Calculated properties

Calculations on MnCo3Li3O8 (C2/m, monoclinic) with r2SCAN+U yield a formation enthalpy of -1.7 eV atom⁻¹.
Calculations on IrBaAs2 (Cmcm, orthorhombic) with DFT (r2SCAN) yield a formation enthalpy of -0.8 eV atom⁻¹.